DFT results

crystal; space group; theory; remark; mixing energy relative to HfTiS2Se2 and HfSnS2Se2 in the P-3m1 structure [meV/atom]
Hf2TiSnS4Se4; C2/m; HSE06+D3(BJ); doubtful: the cell and its end members may not have kept one structure; 25.37